Calculated properties

Task: estimate the DFT-LDA result for O substituting for N in InGa3N2As2 (Cmm2) (1 in 8) (remark: doubtful: it includes the strain energy of another functional's geometry).
Answer: substitution energy -2.45 eV

Q: What does r2SCAN+SOC give for Al substituting for Si in Pt3Si (C2/m) (1 in 8) (remark: doubtful: it includes the strain energy of another functional's geometry)?
A: The substitution energy is -0.69 eV.

Q: What does r2SCAN+rVV10 give for an Os atom occupying a Ru lattice site (Os(Ru)) in Ru₂SrO₆ (P-31m) (1 of 6 replaced) (remark: doubtful: it includes the strain energy of another functional's geometry)?
A: The substitution energy is -2.44 eV.

Task: estimate the DFT-LDA result for a Ca atom occupying a Cr lattice site (Ca(Cr)) (12-fold site) in Cr₂₃C₆ (Fm-3m) (1 of 23 replaced) (remark: doubtful: it includes the strain energy of another functional's geometry).
Answer: substitution energy 2.60 eV

Q: What does hybrid DFT (HSE06) give for Re substituting for Al in AlB2 (P-3m1) (1 in 18)?
A: The substitution energy is -0.09 eV.

Q: What does MACE-MPA-0 (machine-learned potential) give for a Mo atom occupying a W lattice site (Mo(W)) in WCrN₂ (Cm) (1 of 8 replaced)?
A: The substitution energy is -0.17 eV.

Task: estimate the DFT (r2SCAN) result for a Sn atom occupying an In lattice site (Sn(In)) (site 1 of 2) in GaInAs₂ (I-42m) (1 of 8 replaced) (remark: doubtful).
Answer: substitution energy 1.17 eV

Q: What does DFT (r2SCAN) give for a H atom occupying an O lattice site (H(O)) (next to 2 Zr) in lead zirconate titanate 50/50 (Cm) (1 of 18 replaced)?
A: The substitution energy is 4.84 eV.

Task: estimate the DFT (PBEsol) result for a Sn atom occupying a Ti lattice site (Sn(Ti)) in C15 Cr₂Ti (1 of 8 replaced).
Answer: substitution energy 0.54 eV

Task: estimate the PET-OMat-S (machine-learned potential) result for Cu substituting for Mg in MgZn3SSe3 (Cm) (1 in 4).
Answer: substitution energy 2.46 eV

Task: estimate the SevenNet-l3i5 (machine-learned potential) result for Be substituting for Mg in Mg2CdS2Se (Cmc21) (1 in 12).
Answer: substitution energy 1.10 eV

Q: What does hybrid DFT (HSE06) give for an Al atom occupying a Si lattice site (Al(Si)) (site 4 of 4) in Sn₃Si₄Ge₇ (Imm2) (1 of 8 replaced)?
A: The substitution energy is 0.19 eV.

Q: What does DFT (PBEsol) give for a Cd atom occupying a vanadium lattice site (Cd(V)) in VMgO₃ (Cmcm) (1 of 8 replaced)?
A: The substitution energy is 3.94 eV.

Task: estimate the PET-OMAD-S (machine-learned potential) result for a B atom occupying a C lattice site (B(C)) in AlTa₂HfC₂ (P6₃/mmc) (1 of 16 replaced).
Answer: substitution energy 0.73 eV

Q: What does rev-vdW-DF2 give for a Nb atom occupying a Zr lattice site (Nb(Zr)) in PdZrAs (P31m) (1 of 9 replaced) (remark: doubtful: it includes the strain energy of another functional's geometry)?
A: The substitution energy is 1.49 eV.

Q: What does DFT (PBEsol) give for a Se atom occupying an As lattice site (Se(As)) (site 3 of 4) in Ga₃In₃P₂As₄ (P1) (1 of 8 replaced) (remark: doubtful)?
A: The substitution energy is -0.20 eV.

Task: estimate the DFT (PBEsol) result for Al substituting for Ga in La3Ga4Cl (I4/mcm) (1 in 16).
Answer: substitution energy 0.42 eV

Q: What does DFT (PBEsol) give for an As atom occupying a Sn lattice site (As(Sn)) in SnIrSe (P2₁/c) (1 of 12 replaced)?
A: The substitution energy is 0.73 eV.

Q: What does DFT (r2SCAN) give for a Zn atom occupying a Na lattice site (Zn(Na)) (site 1 of 2) in weberite-type GaNiNa₂F₇ (1 of 8 replaced) (remark: not the ground state)?
A: The substitution energy is 4.33 eV.

Task: estimate the BLYP result for a Ge atom occupying an In lattice site (Ge(In)) in chalcopyrite silver indium disulfide (I-42d) (1 of 8 replaced) (remark: doubtful: it includes the strain energy of another functional's geometry).
Answer: substitution energy 1.34 eV

Q: What does hybrid DFT (HSE06) give for an Al atom occupying a Zn lattice site (Al(Zn)) (next to 4 Hf, 4 Y and 3 Zn) in Zn₂Hf₃Y₂ (R3m) (1 of 8 replaced) (remark: doubtful: it includes the strain energy of another functional's geometry)?
A: The substitution energy is -0.18 eV.

Q: What does DFT (PBEsol) give for a Sn atom occupying a Sb lattice site (Sn(Sb)) (next to 2 Se and 4 Te) in Ge₂Sb₂SeTe₄ (Cm) (1 of 8 replaced) (remark: doubtful)?
A: The substitution energy is -0.25 eV.

Q: What does hybrid DFT (HSE06) give for Pb substituting for Si in La2Ru2GeSi (P4mm) (1 in 4) (remark: doubtful: it includes the strain energy of another functional's geometry)?
A: The substitution energy is 1.66 eV.

Q: What does DFT (PBEsol) give for Pt substituting for Au in Sc4AuGa3 (P4/mmm) (1 in 4)?
A: The substitution energy is -0.85 eV.